{"formula": "tetragonal niobium phosphide", "sg": "#109", "case": "self-supporting film (orientation (112), thickness 1.75 nm), Nb-terminated upper face, dissimilar lower face, 16 atomic layers, I ∥ [1-10] at 300 K", "xc": "PBEsol + non-self-consistent spin-orbit coupling on rescaled r2SCAN geometries", "remark": "not checked against measurements; functionals differ widely on its moments", "width-normalised Sharvin conductance GSh/W [G₀/nm]": 3.52, "area-specific ballistic conductance G_bal/A [×10¹⁵ S/m²]": 0.157, "Sharvin conductance per unit area relative to the bulk value": 2.44, "conductivity ratio σ/σ_bulk assuming equal, constant relaxation times": 1.21}
{"formula": "the aqueous equilibrium [Sn(SO4)(H2O)3] + SO4²⁻ ⇌ [Sn(SO4)2]²⁻ + 3 H2O", "case": "ligand, in any protonation state: sulfate", "xc": "ωB97M-V/SMD//B3LYP-D4 with no outer waters", "remark": "this method missed its lab check; the method's mean absolute error on like measurements is 9.3 log units", "log K for binding at 25 °C": 9.9, "standard Gibbs free energy change for the reaction at 25 °C [kJ mol⁻¹]": -56.3}
{"formula": "α-cristobalite SiO2(101) with 4.9 F per nm²", "case": "etch step (*O)SiF3 + HF(g) + NH3(g) → *OH + NH3(g) + SiF4(g) (HF breaking the last Si-O back bond, with NH3 as the proton's relay; once the site has reacted with 2 HF), 1.63 nm² cell", "xc": "RPBE//r2SCAN+rVV10", "remark": "r2SCAN+rVV10 missed its lab check on barriers; a barrierless path may exist; a higher saddle may lie on the way; the saddle covers only a later part of the step", "barrier height above the first point on the reaction path [eV]": 0.41, "saddle-point energy relative to the separated-reactant asymptote [eV]": -0.30, "effective barrier (largest energy rise from an earlier to a later state along the pathway, including desorption) [eV]": 0.41}
{"formula": "amorphous Ga-Zn oxide (Ga:Zn = 5:1)", "case": "Ga atom (bonded to 4 O; 2.74 Å from the defect) at an O vacancy (charge +2; the missing O was bonded to 3 Ga; nearest metals Ga at 2.1 Å, Ga at 2.6 Å, Ga at 2.7 Å, Ga at 2.9 Å and Ga at 3.8 Å)", "xc": "r2SCAN", "remark": "such values missed their lab check; a learned potential made the glass; includes a lasting rearrangement of the glass", "⁷¹Ga QCC (C_Q) [MHz]": 8.6, "electric field gradient asymmetry parameter": 0.55}
{"formula": "*HCHO → *HCO + *H on Ir(111) predosed with chlorine to 7.8 atoms nm⁻²", "case": "surface cell area 1.03 nm²", "xc": "harmonic transition-state theory on RPBE//rev-vdW-DF2", "remark": "the layer rearranges into a higher form than its reference, and a lower one may exist; the search may have missed a lower arrangement of the layer; any barrier to entering the layer is left out", "log10 γ (reaction probability per gas-phase collision with the surface, no blocking by the layer, 300 °C)": -13.4}
{"formula": "bond scission of adsorbed CH₂CNH that gives CHCNH* and H* on platinum (111)", "xc": "rev-vdW-DF2", "remark": "not checked against measurements", "ΔEr (each adsorbed species calculated separately) [eV]": 0.04}
{"formula": "C6H6 adsorbed on Mo(321) precovered with 16.2 O per nm²", "case": "1.11 nm² cell", "xc": "RPBE//rev-vdW-DF2", "remark": "the same calculation in rev-vdW-DF2 missed its lab check on clean surfaces; it binds differently on the clean surface", "weakening of adsorption relative to the clean surface (positive if weaker) [eV]": 1.17}
{"formula": "bilayer of a-HfO₂ on top of a-InGaZnO₄", "case": "In atom (bonded to 5 O at 2.03 to 2.15 Å; 2.8 Å from the defect's centre; 4.7 Å into the amorphous InGaZnO4 from the interface) at interstitial H (charge +1; 5.8 Å into the amorphous InGaZnO4 from the interface) in a stack", "xc": "PBEsol ΔSCF on HSE06 geometries", "remark": "atoms' shifts narrowly missed their lab check; one small model of the interface", "In 3d CLS vs. the same atom with the defect absent [eV]": 0.59, "initial-state term of ΔEB(In 3d) relative to the same atom in the defect-free model [eV]": 0.56, "ΔEB^final(In 3d), screening term only, vs. the same atom without the defect [eV]": 0.03}
{"formula": "uncoated wurtzite-phase ZnO (10-10)", "case": "ordered monolayer of the alcohol C10H5F17O (R-OH → RO* + H*, R = 1H,1H,2H,2H-perfluorodecyl, H* on a surface anion), grafting density 1.99 molecules/nm², 1 per simulation cell", "xc": "r2SCAN+rVV10 on rev-vdW-DF2 geometries", "remark": "this kind of calculation missed its lab check; such changes were mostly too negative", "work function shift ΔΦ on coating (vacuum-level step, excluding band bending) [eV]": -0.47}
{"formula": "gas-phase dissociation La(NH2)(OiPr)2 → La(NH2)(OiPr) + OiPr", "xc": "r2SCAN-D4//ωB97X-D3(BJ)", "remark": "not checked against measurements", "dissociation energy at 0 K [eV]": 4.51}
{"formula": "clean amorphous HfO₂ surface", "case": "O atom (in OH; bonded to H, and to Hf of the surface; accepting an H bond from O) of reacted H2O (split into OH (on Hf) and H (on O)), surface coverage 0.84 nm⁻²", "xc": "r2SCAN on r2SCAN+rVV10 geometries", "remark": "one small patch, and a learned potential made the glass; other products may be lower", "ground-state partial charge on O from Bader analysis [e]": -1.26, "Q_Bader of O (final state, incl. core-hole charge) [e]": -0.78, "adsorbate Bader electron gain in the core-hole state (overstates charge transfer)": 0.29}
{"formula": "the reaction Si2Cl6* → SiCl2SiCl3* + Cl* on Si-terminated C54-TiSi2(111) precovered with 8.8 Cl per nm²", "case": "1.36 nm² cell", "xc": "harmonic transition-state theory on RPBE//rev-vdW-DF2", "remark": "the surface itself rearranges; the layer rearranges into a lower form than its reference; the layer has a lower arrangement that the search missed; counts from the reactant's rearranged layer; the search may have missed a lower arrangement of the layer; may include a further rebuilding of the surface; may be too fast, as any rise to the separated fragments isn't counted; the reactant is unbound in this method, so this means little", "log10 k_fwd (s⁻¹) at 200 °C": -20.1, "log10 k_fwd (s⁻¹) at 300 °C": -14.4, "log10 k_fwd (s⁻¹) at 400 °C": -10.4}
{"formula": "cubic copper", "sg": "#225", "case": "Mn_Cu–Ru_Cu defect pair, supercell of 108 sites, pair distance 2.50 Å, ideal sites 2.53 Å apart, 4 shared host neighbours", "xc": "PBEsol on rescaled r2SCAN geometries", "remark": "the same calculation in r2SCAN missed its lab check on indium's pairs in Cu and Ag", "binding energy of the complex (positive if association is favoured) [eV]": 0.281}
{"formula": "otherwise clean GaAs(001) with the c(4×4)α reconstruction", "case": "reaction AsH3(g) + Cl* → AsH2* + HCl(g) (exchange with a surface group; the molecule's H atom bonds to the surface group's Cl atom, and the rest of the molecule stays on the surface) at a surface Ga atom, one neighbouring As carries H, the dimer sits mid-block, 1.28 nm² cell", "xc": "r2SCAN+rVV10", "transition-state interatomic distance of the H–Cl bond made in the reaction [Å]": 1.55, "d(As–H) at the TS (bond cleaved) [Å]": 1.81, "d(Ga–Cl) at the TS (bond cleaved) [Å]": 2.48, "lower limit of the transition-state imaginary frequency [cm⁻¹]": 644}
{"formula": "substitutional Co on Si sites at the MoSi₂(110)/TiN(111) interface (tetragonal MoSi₂, Ti-terminated TiN)", "case": "0.71 nm² of interface per solute atom, surface cell ratio 4:9, relative rotation 0.1°, residual TiN strain 0.9% / 0.6%", "xc": "PBEsol", "remark": "the same calculation in r2SCAN missed its lab check; an idealized interface, with no sites tried inside the TiN; the conductor would break within itself first", "solute-induced change in the work of separation per solute atom in the Rice-Wang model, solute on the MoSi₂ side after fracture (negative = embrittling) [eV]": -0.67}
{"formula": "hydroxylated α-Al2O3(0001), with 15.3 bridging OH per nm²", "case": "band of the Ru-C stretch of C bonded to O and Ru (mixed with the skeletal bend at C bonded to O and Ru; skeletal bend at Ru bonded to six C and O; one mode per cell) at the reacting site after the step Ru(chd)(CO)3 → Ru(chd)(CO)2* + CO (chd = 1,3-cyclohexadiene), 1.4 nm² cell", "xc": "rev-vdW-DF2", "remark": "the product may have lower forms", "average length of the stretching bonds [Å]": 1.879}